1. hexagonal Sm₃NaSiS₇ [P6₃]: r²SCAN (remark: signs depend on the cell's orientation) piezoelectric matrix element d<sub>14</sub> (strain-charge form) -2.9 pC/N, piezoelectric matrix element d<sub>15</sub> (strain-charge form) -5.4 pC/N, piezoelectric matrix element d<sub>31</sub> (strain-charge form) -9.5 pC/N, piezoelectric matrix element d<sub>33</sub> (strain-charge form) 20.3 pC/N